Simulation summary

crystal & symmetry & method & result & observed \\
\hline
CoFe$_4$ & I4/m, no. 87 & DFT (r2SCAN) & crystal density 8.12 g/cc; energy relative to competing phases -1 meV per atom; cohesive energy (E$_{coh}$) 4.78 eV atom⁻¹; N(E$_F$) 0.46 per eV per atom & - \\
Sc3Bi2Te & Cmcm & r2SCAN+rVV10 & crystal density 7.06 g/cc; energy relative to competing phases -8 meV per atom; cohesive energy (E$_{coh}$) 4.42 eV atom⁻¹; N(E$_F$) 0.43 per eV per atom & - \\
AlRuCe & Pnma, no. 62 & DFT (r2SCAN) & crystal density 7.65 g/cc; energy relative to competing phases 43 meV per atom; cohesive energy (E$_{coh}$) 5.23 eV atom⁻¹; N(E$_F$) 0.88 per eV per atom & - \\
Sb$_2$TeSe$_2$ & R3m, no. 160 & rev-vdW-DF2 & crystal density 6.06 g/cc; energy relative to competing phases -2 meV per atom & - \\
In$_7$Cu$_{16}$SbO$_{32}$ & C2, no. 5 & DFT (r2SCAN) & crystal density 7.05 g/cc; energy relative to competing phases 33 meV per atom; cohesive energy (E$_{coh}$) 4.17 eV atom⁻¹ & - \\
MgIn2Te4 & R-3m & r2SCAN+rVV10 & crystal density 6.05 g/cc; cohesive energy (E$_{coh}$) 2.97 eV atom⁻¹; N(E$_F$) 0.144 per eV per atom & MgIn2Te4 (β-Cu2HgI4 type, I-42m): density = 5.39 g/cm³ \\
ZnZr$_3$O & Cmcm, no. 63 & DFT (r2SCAN) & crystal density 6.96 g/cc; energy relative to competing phases -13 meV per atom; cohesive energy (E$_{coh}$) 5.60 eV atom⁻¹; N(E$_F$) 0.63 per eV per atom & - \\
Ta$_2$TiN$_4$ & Cmcm, no. 63 & DFT (r2SCAN) & crystal density 10.45 g/cc; energy relative to competing phases 141 meV per atom; cohesive energy (E$_{coh}$) 6.99 eV atom⁻¹; N(E$_F$) 0.28 per eV per atom & - \\